Relaxed structures from a DFT study of AlH(CH3)2 adsorbed on Al-terminated RuAl(100) precovered with 11.2 CO per nm²

They can include metastable forms and reference structures, such as a clean host or a free molecule. Learned potentials proposed many of the starting structures, and made any amorphous part.

A slab (Al49C14H7O12Ru36), relaxed in rev-vdW-DF2 with the first 48 atoms held:
118
Lattice="10.7907 0 0 -4.1503 9.9606 0 0 0 32.5" pbc="T T F"
Al 0 0 6
Al 4.15 0.83 6
Al 8.3 1.66 6
Al 1.66 2.49 6
Al 5.81 3.32 6
Al -0.83 4.15 6
Al 3.32 4.98 6
Al 7.471 5.81 6
Al 0.83 6.64 6
Al 4.98 7.471 6
Al -1.66 8.3 6
Al 2.49 9.131 6
Ru 2.075 0.415 7.496
Ru 6.225 1.245 7.496
Ru -0.415 2.075 7.496
Ru 3.735 2.905 7.496
Ru 7.886 3.735 7.496
Ru 1.245 4.565 7.496
Ru 5.395 5.395 7.496
Ru -1.245 6.225 7.496
Ru 2.905 7.056 7.496
Ru 7.055 7.886 7.496
Ru 0.415 8.716 7.496
Ru 4.565 9.546 7.496
Al 0 0 8.993
Al 4.15 0.83 8.993
Al 8.3 1.66 8.993
Al 1.66 2.49 8.993
Al 5.81 3.32 8.993
Al -0.83 4.15 8.993
Al 3.32 4.98 8.993
Al 7.471 5.81 8.993
Al 0.83 6.64 8.993
Al 4.98 7.471 8.993
Al -1.66 8.3 8.993
Al 2.49 9.131 8.993
Ru 2.075 0.415 10.489
Ru 6.225 1.245 10.489
Ru -0.415 2.075 10.489
Ru 3.735 2.905 10.489
Ru 7.886 3.735 10.489
Ru 1.245 4.565 10.489
Ru 5.395 5.395 10.489
Ru -1.245 6.225 10.489
Ru 2.905 7.056 10.489
Ru 7.055 7.886 10.489
Ru 0.415 8.716 10.489
Ru 4.565 9.546 10.489
Al 10.759 -0.001 11.949
Al 4.164 0.82 11.934
Al 1.664 2.515 11.944
Al -1.628 8.281 11.935
Al 8.301 1.657 11.961
Al 5.803 3.345 11.972
Al -0.83 4.161 11.958
Al 3.31 4.988 12.007
Al 7.451 5.79 11.952
Al 0.851 6.648 11.977
Al 4.954 7.473 12.009
Al 2.515 9.109 11.988
Ru 2.104 0.386 13.392
Ru 6.219 1.244 13.429
Ru -0.416 2.12 13.428
Ru 7.079 7.849 13.433
Ru 3.732 2.889 13.497
Ru 7.852 3.772 13.502
Ru -1.246 6.206 13.457
Ru 0.448 8.708 13.511
Ru 1.239 4.607 13.613
Ru 4.554 9.559 13.59
Ru 5.375 5.382 13.986
Ru 2.908 7.074 14.102
Al 0.111 0.033 14.715
Al 4.116 0.824 14.808
Al 8.293 1.758 14.816
Al 1.644 2.325 14.805
Al -1.657 8.335 14.791
Al 5.845 3.093 14.89
Al 7.666 5.837 14.903
Al -0.892 4.094 14.96
Al 3.211 4.672 15.018
Al 0.562 6.726 14.951
Al 5.223 7.657 14.962
Al 2.376 9.403 14.996
C 1.07 4.53 15.626
C 5.26 5.395 15.844
C 2.933 7.169 15.931
C 5.051 9.866 15.868
O 8.661 1.01 16.441
O 2.087 4.484 16.488
C 5.582 8.719 16.64
H 2.24 9.594 16.714
C 4.084 1.016 16.812
C 1.321 1.917 16.773
C -1.911 8.637 16.763
C 6.284 2.91 16.869
C -1.184 3.645 16.914
C 7.767 5.921 16.93
C 0.166 6.34 16.882
O 5.099 5.39 17.025
O 2.967 7.272 17.147
O 5.874 8.584 17.819
O 1.062 1.623 17.852
O -2.079 8.803 17.887
O 4.062 1.118 17.959
O 6.576 2.695 17.956
O -1.173 3.465 18.048
O -0.087 6.131 17.986
O 7.865 5.978 18.069
Al 2.546 8.896 18.301
H 8.768 0.485 18.813
H -0.013 8.391 18.93
C 0.98 8.444 19.379
C 3.873 9.857 19.354
H 1.162 7.484 19.893
H 7.431 0.574 19.993
H 4.406 9.159 20.018
H 0.949 9.224 20.157

A slab (Al49C14H7O12Ru36), relaxed in rev-vdW-DF2 with the first 48 atoms held:
118
Lattice="10.7907 0 0 -4.1503 9.9606 0 0 0 32.5" pbc="T T F"
Al 0 0 6
Al 4.15 0.83 6
Al 8.3 1.66 6
Al 1.66 2.49 6
Al 5.81 3.32 6
Al -0.83 4.15 6
Al 3.32 4.98 6
Al 7.471 5.81 6
Al 0.83 6.64 6
Al 4.98 7.471 6
Al -1.66 8.3 6
Al 2.49 9.131 6
Ru 2.075 0.415 7.496
Ru 6.225 1.245 7.496
Ru -0.415 2.075 7.496
Ru 3.735 2.905 7.496
Ru 7.886 3.735 7.496
Ru 1.245 4.565 7.496
Ru 5.395 5.395 7.496
Ru -1.245 6.225 7.496
Ru 2.905 7.056 7.496
Ru 7.055 7.886 7.496
Ru 0.415 8.716 7.496
Ru 4.565 9.546 7.496
Al 0 0 8.993
Al 4.15 0.83 8.993
Al 8.3 1.66 8.993
Al 1.66 2.49 8.993
Al 5.81 3.32 8.993
Al -0.83 4.15 8.993
Al 3.32 4.98 8.993
Al 7.471 5.81 8.993
Al 0.83 6.64 8.993
Al 4.98 7.471 8.993
Al -1.66 8.3 8.993
Al 2.49 9.131 8.993
Ru 2.075 0.415 10.489
Ru 6.225 1.245 10.489
Ru -0.415 2.075 10.489
Ru 3.735 2.905 10.489
Ru 7.886 3.735 10.489
Ru 1.245 4.565 10.489
Ru 5.395 5.395 10.489
Ru -1.245 6.225 10.489
Ru 2.905 7.056 10.489
Ru 7.055 7.886 10.489
Ru 0.415 8.716 10.489
Ru 4.565 9.546 10.489
Al 0 0.001 11.982
Al 4.149 0.829 11.981
Al 8.302 1.66 11.981
Al 1.66 2.49 11.982
Al 5.811 3.32 11.981
Al -0.83 4.15 11.982
Al 3.319 4.981 11.981
Al 7.471 5.811 11.981
Al 0.83 6.64 11.982
Al 4.98 7.47 11.981
Al -1.659 8.301 11.982
Al 2.49 9.13 11.982
Ru 2.075 0.415 13.508
Ru 6.225 1.246 13.505
Ru -0.415 2.076 13.508
Ru 3.736 2.905 13.504
Ru 7.884 3.735 13.505
Ru 1.245 4.566 13.508
Ru 5.395 5.394 13.504
Ru -1.245 6.225 13.507
Ru 2.906 7.055 13.507
Ru 7.056 7.886 13.506
Ru 0.415 8.716 13.508
Ru 4.566 9.546 13.506
Al 0 0 14.857
Al 4.151 0.832 14.857
Al 8.299 1.66 14.855
Al 1.662 2.491 14.857
Al 5.809 3.32 14.862
Al -0.83 4.15 14.857
Al 3.322 4.978 14.857
Al 7.469 5.81 14.854
Al 0.83 6.64 14.858
Al 4.981 7.47 14.855
Al -1.661 8.3 14.857
Al 2.491 9.131 14.855
C 10.776 0.021 16.873
C 4.165 0.798 16.872
C 8.282 1.687 16.867
C 1.674 2.491 16.876
C 5.778 3.31 16.868
C -0.817 4.151 16.872
C 3.323 5.01 16.872
C 7.47 5.771 16.867
C 0.819 6.655 16.873
C 5.012 7.475 16.87
C -1.691 8.291 16.873
C 2.52 9.118 16.87
O 10.768 0.033 18.024
O 4.174 0.765 18.022
O 8.283 1.7 18.019
O 1.667 2.488 18.025
O 5.771 3.307 18.028
O -0.813 4.149 18.023
O 3.319 5.041 18.022
O 7.479 5.757 18.018
O 0.814 6.663 18.024
O 5.024 7.48 18.021
O -1.705 8.286 18.024
O 2.533 9.107 18.021
H 3.749 2.919 20.209
H 6.25 0.801 20.275
H 5.332 5.788 20.303
Al 5.289 3.2 20.547
H 7.539 1.921 20.787
H 6.941 5.193 20.785
C 6.473 1.676 20.904
C 5.859 5.042 20.917
H 6.335 1.351 21.95
H 5.629 5.286 21.969

A slab (Al49C14H7O12Ru36), relaxed in rev-vdW-DF2 with the first 48 atoms held:
118
Lattice="10.7907 0 0 -4.1503 9.9606 0 0 0 32.5" pbc="T T F"
Al 0 0 6
Al 4.15 0.83 6
Al 8.3 1.66 6
Al 1.66 2.49 6
Al 5.81 3.32 6
Al -0.83 4.15 6
Al 3.32 4.98 6
Al 7.471 5.81 6
Al 0.83 6.64 6
Al 4.98 7.471 6
Al -1.66 8.3 6
Al 2.49 9.131 6
Ru 2.075 0.415 7.496
Ru 6.225 1.245 7.496
Ru -0.415 2.075 7.496
Ru 3.735 2.905 7.496
Ru 7.886 3.735 7.496
Ru 1.245 4.565 7.496
Ru 5.395 5.395 7.496
Ru -1.245 6.225 7.496
Ru 2.905 7.056 7.496
Ru 7.055 7.886 7.496
Ru 0.415 8.716 7.496
Ru 4.565 9.546 7.496
Al 0 0 8.993
Al 4.15 0.83 8.993
Al 8.3 1.66 8.993
Al 1.66 2.49 8.993
Al 5.81 3.32 8.993
Al -0.83 4.15 8.993
Al 3.32 4.98 8.993
Al 7.471 5.81 8.993
Al 0.83 6.64 8.993
Al 4.98 7.471 8.993
Al -1.66 8.3 8.993
Al 2.49 9.131 8.993
Ru 2.075 0.415 10.489
Ru 6.225 1.245 10.489
Ru -0.415 2.075 10.489
Ru 3.735 2.905 10.489
Ru 7.886 3.735 10.489
Ru 1.245 4.565 10.489
Ru 5.395 5.395 10.489
Ru -1.245 6.225 10.489
Ru 2.905 7.056 10.489
Ru 7.055 7.886 10.489
Ru 0.415 8.716 10.489
Ru 4.565 9.546 10.489
Al 7.476 5.835 11.949
Al 4.993 7.491 11.94
Al 4.157 0.911 11.956
Al 8.295 1.628 11.962
Al 1.679 2.511 11.98
Al 5.787 3.277 11.958
Al -0.821 4.154 11.968
Al 3.289 4.965 11.97
Al 0.832 6.638 11.982
Al -1.693 8.279 11.951
Al 2.509 9.123 11.969
Al -4.145 9.956 11.975
Ru 7.851 3.731 13.402
Ru 0.368 8.812 13.402
Ru 2.134 0.439 13.466
Ru 6.207 1.206 13.482
Ru -0.378 2.067 13.506
Ru 5.374 5.359 13.509
Ru -1.245 6.221 13.511
Ru 2.948 7.022 13.458
Ru 7.042 7.874 13.526
Ru 3.785 3.054 13.746
Ru 4.55 9.463 13.827
Ru 1.124 4.596 13.939
Al 8.405 1.704 14.775
Al 7.502 5.792 14.815
Al -1.654 8.316 14.817
Al 0.197 0.005 14.861
Al 1.684 2.334 14.933
Al -1.143 4.045 14.907
Al 0.769 7.005 14.856
Al 4.126 0.879 15.034
C 4.845 4.338 15.033
Al 5.066 7.254 15.003
Al 2.249 9.12 14.983
Al 6.325 2.95 15.201
Al 3.034 4.978 15.319
C 3.103 6.908 15.561
C 0.769 4.939 15.735
C 4.463 9.451 15.699
C 6.164 0.947 15.806
O 5.387 4.064 16.245
O 2.066 7.637 16.19
O 7.331 1.835 16.292
H 3.669 0.63 16.722
C -1.418 8.052 16.801
C -1.302 3.45 16.883
O 0.607 5.21 16.903
C 7.469 5.618 16.851
O 4.418 9.501 16.888
C -3.798 9.751 16.879
C 1.637 2.306 16.971
C 5.212 6.979 17.029
C 3.077 4.612 17.401
Al 5.204 0.721 17.647
O -1.362 7.792 17.918
O 9.357 3.093 17.961
O 7.638 5.513 17.983
O -3.656 9.607 18.009
O 1.549 2.219 18.115
O 5.014 6.933 18.16
H 1.155 8.069 18.307
H 5.47 3.274 18.411
O 3.172 4.793 18.521
C 1.343 9.06 18.728
C 5.277 2.287 18.84
H 2.403 9.085 19.04
H 4.36 2.348 19.45
H 6.099 2.064 19.543
H 0.74 9.174 19.645

A slab (Al49C14H7O12Ru36), relaxed in rev-vdW-DF2 with the first 48 atoms held:
118
Lattice="10.7907 0 0 -4.1503 9.9606 0 0 0 32.5" pbc="T T F"
Al 0 0 6
Al 4.15 0.83 6
Al 8.3 1.66 6
Al 1.66 2.49 6
Al 5.81 3.32 6
Al -0.83 4.15 6
Al 3.32 4.98 6
Al 7.471 5.81 6
Al 0.83 6.64 6
Al 4.98 7.471 6
Al -1.66 8.3 6
Al 2.49 9.131 6
Ru 2.075 0.415 7.496
Ru 6.225 1.245 7.496
Ru -0.415 2.075 7.496
Ru 3.735 2.905 7.496
Ru 7.886 3.735 7.496
Ru 1.245 4.565 7.496
Ru 5.395 5.395 7.496
Ru -1.245 6.225 7.496
Ru 2.905 7.056 7.496
Ru 7.055 7.886 7.496
Ru 0.415 8.716 7.496
Ru 4.565 9.546 7.496
Al 0 0 8.993
Al 4.15 0.83 8.993
Al 8.3 1.66 8.993
Al 1.66 2.49 8.993
Al 5.81 3.32 8.993
Al -0.83 4.15 8.993
Al 3.32 4.98 8.993
Al 7.471 5.81 8.993
Al 0.83 6.64 8.993
Al 4.98 7.471 8.993
Al -1.66 8.3 8.993
Al 2.49 9.131 8.993
Ru 2.075 0.415 10.489
Ru 6.225 1.245 10.489
Ru -0.415 2.075 10.489
Ru 3.735 2.905 10.489
Ru 7.886 3.735 10.489
Ru 1.245 4.565 10.489
Ru 5.395 5.395 10.489
Ru -1.245 6.225 10.489
Ru 2.905 7.056 10.489
Ru 7.055 7.886 10.489
Ru 0.415 8.716 10.489
Ru 4.565 9.546 10.489
Al -0.001 0 11.981
Al 4.151 0.831 11.981
Al 8.3 1.659 11.982
Al 1.66 2.49 11.982
Al 5.81 3.32 11.982
Al -0.83 4.15 11.981
Al 3.32 4.98 11.982
Al 7.47 5.81 11.981
Al 0.831 6.64 11.981
Al 4.98 7.471 11.982
Al -1.66 8.301 11.981
Al 2.49 9.131 11.982
Ru 2.076 0.414 13.504
Ru 6.225 1.245 13.508
Ru -0.415 2.075 13.506
Ru 3.735 2.905 13.508
Ru 7.885 3.735 13.506
Ru 1.244 4.566 13.507
Ru 5.395 5.396 13.507
Ru -1.245 6.227 13.504
Ru 2.905 7.055 13.508
Ru 7.057 7.886 13.505
Ru 0.414 8.715 13.504
Ru 4.565 9.545 13.508
Al 0.001 0 14.855
Al 4.15 0.828 14.857
Al 8.301 1.66 14.857
Al 1.659 2.49 14.855
Al 5.811 3.32 14.857
Al -0.831 4.151 14.855
Al 3.32 4.981 14.858
Al 7.472 5.811 14.854
Al 0.829 6.643 14.857
Al 4.98 7.47 14.857
Al -1.659 8.301 14.862
Al 2.488 9.13 14.857
C 4.135 0.864 16.872
C 8.316 1.638 16.873
C 1.63 2.503 16.87
C 5.843 3.33 16.873
C -0.863 4.146 16.869
C 3.332 4.966 16.873
C 7.471 5.85 16.866
C 0.828 6.61 16.872
C 4.966 7.471 16.872
C -1.627 8.31 16.868
C 2.476 9.13 16.876
C -4.131 9.934 16.867
O 4.126 0.898 18.022
O 8.324 1.627 18.024
O 1.616 2.515 18.021
O 5.857 3.335 18.024
O -0.875 4.14 18.021
O 3.338 4.957 18.024
O 7.461 5.866 18.018
O 0.833 6.578 18.022
O 4.962 7.473 18.023
O -1.619 8.313 18.028
O 2.483 9.133 18.025
O -4.131 9.92 18.018
H 0.406 8.71 20.196
H 2.044 0.854 20.274
H -1.16 5.832 20.29
Al -1.131 8.419 20.536
H 8.021 6.417 20.783
H -3.389 9.686 20.78
C -1.688 6.575 20.908
C -2.324 9.935 20.898
H 1.963 0.295 21.946
H -1.45 6.332 21.958

A slab (Al49C14H7O12Ru36), relaxed in rev-vdW-DF2 with the first 48 atoms held:
118
Lattice="10.7907 0 0 -4.1503 9.9606 0 0 0 32.5" pbc="T T F"
Al 0 0 6
Al 4.15 0.83 6
Al 8.3 1.66 6
Al 1.66 2.49 6
Al 5.81 3.32 6
Al -0.83 4.15 6
Al 3.32 4.98 6
Al 7.471 5.81 6
Al 0.83 6.64 6
Al 4.98 7.471 6
Al -1.66 8.3 6
Al 2.49 9.131 6
Ru 2.075 0.415 7.496
Ru 6.225 1.245 7.496
Ru -0.415 2.075 7.496
Ru 3.735 2.905 7.496
Ru 7.886 3.735 7.496
Ru 1.245 4.565 7.496
Ru 5.395 5.395 7.496
Ru -1.245 6.225 7.496
Ru 2.905 7.056 7.496
Ru 7.055 7.886 7.496
Ru 0.415 8.716 7.496
Ru 4.565 9.546 7.496
Al 0 0 8.993
Al 4.15 0.83 8.993
Al 8.3 1.66 8.993
Al 1.66 2.49 8.993
Al 5.81 3.32 8.993
Al -0.83 4.15 8.993
Al 3.32 4.98 8.993
Al 7.471 5.81 8.993
Al 0.83 6.64 8.993
Al 4.98 7.471 8.993
Al -1.66 8.3 8.993
Al 2.49 9.131 8.993
Ru 2.075 0.415 10.489
Ru 6.225 1.245 10.489
Ru -0.415 2.075 10.489
Ru 3.735 2.905 10.489
Ru 7.886 3.735 10.489
Ru 1.245 4.565 10.489
Ru 5.395 5.395 10.489
Ru -1.245 6.225 10.489
Ru 2.905 7.056 10.489
Ru 7.055 7.886 10.489
Ru 0.415 8.716 10.489
Ru 4.565 9.546 10.489
Al 0 -0.001 11.982
Al 4.15 0.83 11.982
Al 8.3 1.659 11.982
Al 1.66 2.49 11.981
Al 5.811 3.32 11.981
Al -0.83 4.151 11.981
Al 3.32 4.98 11.981
Al 7.471 5.811 11.982
Al 0.83 6.641 11.981
Al 4.981 7.472 11.981
Al -1.66 8.3 11.982
Al 2.49 9.131 11.982
Ru 2.075 0.415 13.507
Ru 6.225 1.245 13.508
Ru -0.415 2.075 13.506
Ru 3.735 2.907 13.505
Ru 7.886 3.735 13.506
Ru 1.246 4.566 13.504
Ru 5.394 5.396 13.505
Ru -1.244 6.225 13.507
Ru 2.906 7.054 13.504
Ru 7.055 7.886 13.508
Ru 0.415 8.715 13.508
Ru 4.565 9.546 13.508
Al 0 0.001 14.857
Al 4.15 0.83 14.857
Al 8.3 1.661 14.857
Al 1.66 2.492 14.855
Al 5.81 3.322 14.855
Al -0.829 4.15 14.855
Al 3.32 4.982 14.862
Al 7.47 5.809 14.855
Al 0.833 6.64 14.857
Al 4.978 7.469 14.857
Al -1.66 8.3 14.858
Al 2.491 9.128 14.857
C -0.007 0.037 16.873
C 4.158 0.816 16.872
C 8.272 1.671 16.873
C 1.7 2.505 16.867
C 5.774 3.33 16.868
C -0.818 4.118 16.869
C 3.312 5.018 16.868
C 7.496 5.786 16.87
C 0.8 6.631 16.872
C 5.02 7.468 16.871
C -1.682 8.308 16.873
C 2.499 9.118 16.876
O -0.009 0.053 18.024
O 4.162 0.811 18.023
O 8.257 1.675 18.023
O 1.719 2.502 18.018
O 5.76 3.326 18.019
O -0.817 4.105 18.02
O 3.31 5.028 18.028
O 7.513 5.777 18.021
O 0.766 6.626 18.022
O 5.056 7.473 18.022
O -1.694 8.311 18.024
O 2.5 9.127 18.025
H 2.897 7.058 20.188
H 0.839 4.511 20.297
H 5.805 5.548 20.27
Al 3.219 5.528 20.534
H 1.998 3.247 20.782
H 5.257 3.933 20.786
C 1.73 4.306 20.91
C 5.077 5.013 20.898
H 5.321 5.268 21.945
H 1.419 4.431 21.962
